{"formula": "free-standing Hf0.5Zr0.5O2 slab (parent phase: polar orthorhombic Pca21, orientation: (011), cation layers: 8)", "case": "polar axis: c, ordering: alternate Hf/Zr planes, surface substitution: O → NH, count on each face: 1 per 37 Å² cell", "xc": "one-shot HSE06 on r2SCAN+rVV10 orbitals and geometries", "remark": "not checked against measurements; includes the effect of the field from its faces' net charge; it may have no barrier to the lower form; only metastable", "surface excess energy per unit area, averaged over the top and bottom surfaces and referenced to the crystal and free NH3 and H2O at 0 K [J m⁻²]": 2.072, "formation energy relative to bulk monoclinic P21/c and gas-phase NH3 and H2O at 0 K [meV per cation]": 671.9}
{"formula": "5-cation-layer free-standing R3 HfO2(111) slab", "case": "indexed on a 5.1 × 5.1 × 5.1 Å cell, with 2 × (O replaced by NH) on each face per 44 Å² cell, faces named by its polarization as cut", "xc": "one-shot HSE06 on r2SCAN+rVV10 orbitals and geometries", "remark": "not checked against measurements; the film left that phase as it relaxed, and what it became depends on the search", "surface excess energy per unit area, averaged over the top and bottom surfaces and referenced to the crystal and free NH3 and H2O at 0 K [J m⁻²]": 1.618, "formation energy relative to bulk monoclinic P21/c and gas-phase NH3 and H2O at 0 K [meV per cation]": 655.9}